PBEsol predicts that VTaP2 in Pmc21 has a bulk modulus B$_{0}$ of 177 GPa.
PBEsol gives ScMoB$_{2}$ in Amm2 a bulk modulus B$_{0}$ of 212 GPa.
PET-OMAD-S (machine-learned potential) predicts that RbKPdH$_{2}$ in I4mm has a bulk modulus B$_{0}$ of 16 GPa.
PBEsol gives In$_{4}$Si$_{3}$GeO$_{14}$ in R$\bar{3}$m a bulk modulus B$_{0}$ of 233 GPa.
SevenNet-0 (machine-learned potential) gives TiNb$_{5}$C$_{3}$ in P31m (remark: doubtful: the cell is unstable against strain in DFT) a bulk modulus B$_{0}$ of 198 GPa.
PET-OMAD-S (machine-learned potential) gives Al2SnSe in I-42d a bulk modulus B$_{0}$ of 48 GPa.
PET-OMat-S (machine-learned potential) predicts that La$_{2}$Pd$_{2}$Sn in Immm has a bulk modulus B$_{0}$ of 71 GPa.
PBEsol gives SrLaIr in Cmcm a bulk modulus B$_{0}$ of 38 GPa.
PBEsol gives Al$_{3}$N$_{2}$As in Cm a bulk modulus B$_{0}$ of 124 GPa.
PET-OMat-S (machine-learned potential) gives Be$_{3}$Zn$_{2}$Se$_{2}$Te$_{3}$ in R3m a bulk modulus B$_{0}$ of 55 GPa.
PBEsol predicts that MnZnCl2 in C2/m has a bulk modulus B$_{0}$ of 11 GPa.
PBEsol predicts that BaAg$_{2}$TiF$_{8}$ in P2/m has a bulk modulus B$_{0}$ of 38 GPa.